compound & case & theory & remark & change in transition-state energy from the clean surface, with both energies relative to the gas [eV] \\
\hline
reaction Ru(PhEt)(chd)* → Ru(cyclo[C(CH2CH2)CHCHCHCHCH])(chd)* + H* on Ru(10-15) precovered with 5.9 O per nm² & 1.69 nm² cell, PhEt: ethylbenzene, chd: 1,3-cyclohexadiene & RPBE//rev-vdW-DF2 & the layer rearranges into a higher form than its reference, and a lower one may exist; the search may have missed a lower arrangement of the layer; the clean surface was searched harder than the layer & 2.82 \\